When Pt4GaAl3 (R3) is calculated with r2SCAN meta-GGA, the shear modulus G is 77.7 GPa, the Young's modulus is 207 GPa, the Poisson's ratio (μ) is 0.33, the density is 13.2 g/cm³, the B is 203 GPa and the universal anisotropy index A^U is 0.01.
When Mn<sub>2</sub>PdO<sub>6</sub> (P-31m) is calculated with r²SCAN+U+rVV10, the n-type DOS effective mass is 4.0 m0, the effective conduction band density of states (300 K) is 2e+20 per cm³, the energy offset of the next same-spin conduction band is 0.00 eV, the m<sub>h</sub>* is 1.8 m0, the DOS effective mass m*<sub>DOS</sub> (holes) is 4.4 m0 and the effective DOS N<sub>v</sub> (T = 300 K) is 2.3e+20 per cm³.
We ran r2SCAN meta-GGA on Zr<sub>2</sub>Ru<sub>5</sub>AlB<sub>2</sub> (P4/mbm) and found that its imaginary dielectric function ε<sub>2</sub> (interband only) at 0.5 eV is 59, its imaginary dielectric function ε<sub>2</sub> (interband only) at 0.75 eV is 42, its imaginary dielectric function ε<sub>2</sub> (interband only) at 1 eV is 30, its imaginary dielectric function ε<sub>2</sub> (interband only) at 1.25 eV is 21, its imaginary dielectric function ε<sub>2</sub> (interband only) at 1.5 eV is 17 and its imaginary dielectric function ε<sub>2</sub> (interband only) at 2 eV is 17.
When CuAsO4 (C2/c) is calculated with r2SCAN meta-GGA, the number of electrons in occupied 3d states per Cu atom is 9.0, the copper 3d band centre (filled states only, valence band top at zero) is -2.61 eV, the number of electrons in occupied 4s states per As atom is 0.6, the arsenic 4s band centre (filled states only, valence band top at zero) is -8.74 eV, the number of electrons in occupied 4p states per As atom is 1.2 and the arsenic 4p band centre (filled states only, valence band top at zero) is -4.80 eV.